Calculated properties

O adsorbed on clean W(110), coverage 10.6 nm⁻², 0.85 nm² supercell by RPBE//r2SCAN+rVV10 (remark: r2SCAN+rVV10 missed its lab check on level shifts) => work function 5.35 eV, change in surface work function compared with the surface before modification 0.71 eV
initially bare Ni(111), after adsorbing 19.2 Cl per nm², 0.62 nm² cell by RPBE//r2SCAN+rVV10 (remark: a lower structure may exist; a rebuilt layer, which a real surface needn't reach; its electronic state is in doubt; r2SCAN+rVV10 missed its lab check on level shifts) => work function 6.01 eV, change in surface work function compared with the surface before modification 1.09 eV
cubic copper (Fm-3m), freestanding 3.1 nm (111) film, slab of 15 atomic layers, ordered H adlayer (9 atoms/nm²) on the top surface by r2SCAN (remark: this method missed its lab check on elements' work functions) => (Φ_top + Φ_bottom)/2 4.83 eV
OH* on Al-terminated θ-CuAl2(001), supercell area of 1.46 nm² by rev-vdW-DF2 (remark: lies above a mixture of thinner and denser layers in rev-vdW-DF2) => Φ at 2.7 adsorbates per nm² 3.55 eV, mean atoms-in-molecules (Bader) net charge per adsorbate at 2.7 per square nanometre -0.94 e
RuAl (Pm-3m), free-standing 0.49 nm diameter [110] nanowire, 6 atoms per repeat, as Al3Ru3 by RPBE on rescaled r2SCAN geometries (remark: this method missed its lab check on elements' work functions; partly reconstructed from the ideal cut) => work function 4.04 eV
pseudomorphic Pd/Fe(100), 2 atomic layers thick by r2SCAN+rVV10 => work function 5.16 eV, nearest-neighbor distance from the first layer to substrate Fe 2.55 Å, mean Bader charge per first-layer atom -0.31 e, unsigned Hirshfeld spin moment per atom in the outermost layer 0.09 μ_B, top-layer d-band center, εd − EF -1.48 eV
an adlayer of atomic Si on Si-terminated TaSi2(10-12), 1.53 nm² cell by rev-vdW-DF2 => Φ at 0.7 adsorbates per nm² 5.01 eV, mean atoms-in-molecules (Bader) net charge per adsorbate at 0.7 per square nanometre 0.05 e, Φ at 3.9 adsorbates per nm² 5.02 eV, mean atoms-in-molecules (Bader) net charge per adsorbate at 3.9 per square nanometre -0.09 e, Φ at 5.9 adsorbates per nm² 4.92 eV, mean atoms-in-molecules (Bader) net charge per adsorbate at 5.9 per square nanometre -0.10 e
cubic AlIr (Pm-3m), suspended 0.57 nm diameter [110]-oriented nanowire, wire stoichiometry Al4Ir4, 8 atoms in the 1D unit cell by RPBE on rescaled r2SCAN geometries (remark: this method missed its lab check on elements' work functions; counted from a Fermi level inside its gap) => work function 4.48 eV